According to Boltzmann equation in r²SCAN, thorite (ThSiO4) (temperature: 600) has a Tr(κL)/3 (r2SCAN, T = 600 K) of 7.5 W/m·K, a lattice thermal conductivity along the least conductive direction at 600 K (BTE, r2SCAN) of 6.86 W/m·K, a lattice thermal conductivity anisotropy ratio κ_max/κ_min at 600 K (BTE, r2SCAN) of 1.26, a mean relative phonon linewidth at 600 K (BTE, r2SCAN) of 2.0 % and a relative coherence contribution to the lattice thermal conductivity at 600 K (BTE, r2SCAN) of 6 %.